Simulation summary

Q: What does HSE06 give for a (100)-oriented surface of Nb3MoCN2 in Immm (8.7 Å thick layer)?
A: The vacuum work function is 3.19 eV.

Q: What does PBEsol give for ordered Mg0.5Zn0.5SiO3 in C2/c?
A: The lowest optical-branch frequency at the BZ center (negative for an imaginary mode) is 106.3 cm^-1.

Q: What does r2SCAN give for the (110) surface of La3FeC3 in Cmcm (13.4 Å film) (remark: doubtful)?
A: The surface energy σ is 1.53 J m-2.

Task: estimate the MEAM (force field) result for a (10-11)-oriented surface of Co3Cu2 in R-3m (6.4 Å thick layer).
Answer: surface energy σ 1.78 J m-2

Task: estimate the r2SCAN result for the (010) surface of BaC2 in C2/c (4.7 Å film).
Answer: surface energy σ 0.62 J m-2

Q: What does HSE06 give for the neutral Pd vacancy (VPd) in Y2Pd2Al in P4/mbm (pure-element reservoirs, 30-atom supercell) (remark: doubtful: it includes the strain energy of another functional's geometry)?
A: The energy of formation is 1.80 eV.

Task: estimate the r2SCAN result for a (100)-oriented surface of Ta4W4Mo3 in C2/m (14.3 Å thick layer).
Answer: average distance from each atom to its closest neighbor 2.673 Å, extent of the slab's atomic coordinates along the surface normal 12.72 Å and shortest nearest-neighbor distance 2.578 Å

Task: estimate the PBEsol result for a (010)-oriented surface of Ag2SnTe3 in Fdd2 (13.5 Å thick layer).
Answer: calculated E_gap 0.35 eV
When bulk Ag2SnTe3 (phase not stated) is measured, the band gap is 0.08 eV (thermal gap, transport).

Q: What does LDA give for La at the Ba position (LaBa) in BaCeI4 in C2/c (on 1 of 4 sublattice sites)?
A: The N(E) within ~0.4 eV of EF is 1.999 states/eV per atom, the spin polarization P close to the Fermi level is 64.95 %, the total spin moment per cell is 5.675 Bohr magnetons and the maximum site-projected spin moment is 1.203 Bohr magnetons.

Task: estimate the PBEsol result for a (100)-oriented surface of CaNi2O5 in Pmmn (7.2 Å thick layer).
Answer: EA 5.04 eV

Task: estimate the PBEsol+SOC result for Mn2Fe5Al in I4/mmm.
Answer: N(E) within ~0.2 eV of EF 1.250 states/eV per atom, maximum site-projected spin moment 2.401 Bohr magnetons and largest single-atom μ_orb (magnitude) 0.050 Bohr magnetons

Q: What does LDA give for a (10-10)-oriented surface of Y3RhIn2Al3 in P-62m (12.3 Å thick layer) (remark: doubtful: it includes the strain energy of another functional's geometry)?
A: The surface energy σ is 1.39 J m-2.

Task: estimate the optB86b-vdW result for Ge substituting for C (site 3 of 3) in Ti8C5 in R-3m (1 in 10) (remark: doubtful: it includes the strain energy of another functional's geometry).
Answer: energy of substitution 4.05 eV

Task: estimate the BEEF-vdW result for Nb5Pd4Au in P4/mmm (remark: doubtful: it includes the strain energy of another functional's geometry).
Answer: heat of formation -0.20 eV/atom

Q: What does PBEsol give for RhAs2 in P21/c?
A: The calculated Eg (direct) is 0.462 eV.
When RhAs2 (P21/c) is measured, the optical gap is 1.15 eV (300 K, direct).

Q: What does HISS+SOC give for a (010)-oriented surface of Tl2Cu2HfSe4 in C2/m (5.8 Å thick layer)?
A: The calculated Eg (direct) is 1.847 eV.

Task: estimate the OFR2 result for TaNb2Rh3 in P4/mmm.
Answer: N(E) within ~0.4 eV of EF 0.817 states/eV per atom

Task: estimate the HSE06 result for B at the C position (BC) in Sc2C3N6 in R-3c (on 1 of 12 sublattice sites).
Answer: a 5.988 Å, lattice constant c 28.95 Å, avg. dopant–NN distance (2 neighbors) 1.320 Å and change in average atomic volume 0.266 %

Q: What does r2SCAN give for the (110) surface of YSc4 in I4/mmm (4.7 Å film)?
A: The surface energy σ is 1.09 J m-2.

Task: estimate the r2SCAN result for a (110)-oriented surface of Mo3GeSi5 in Imm2 (12.2 Å thick layer).
Answer: average distance from each atom to its closest neighbor 2.538 Å, extent of the slab's atomic coordinates along the surface normal 11.10 Å and shortest nearest-neighbor distance 2.458 Å

Q: What does MACE-MPA-0+D3(BJ) (machine-learned potential) give for Al at the Pt position (AlPt) (site 2 of 2) in HfPt3S8 in C2/m (on 1 of 9 sublattice sites)?
A: The energy of substitution is -1.84 eV.

Q: What does MS-PBEl give for Ag at the Cu position (AgCu) (site 2 of 5) in SrZrCu10 in Pmmm (on 1 of 20 sublattice sites)?
A: The N(E) within ~0.4 eV of EF is 0.525 states/eV per atom.

Q: What does vdW-DF3-opt1 give for Rb2TlP in Amm2?
A: The mean atomic volume is 36.4 Å^3/atom.

Task: estimate the r2SCAN result for the (110) surface of BaSr3Cu2 in C2/m (12.5 Å film).
Answer: N(E) within ~0.2 eV of EF 0.846 states/eV per atom